{"compound": "gaseous [CoBr2]2", "method": "ωB97M-V//PBE0-D3(BJ)", "remark": "spin-contaminated; a ground state's spin is unsure", "energy of the septet relative to the singlet [kJ/mol]": 2.2}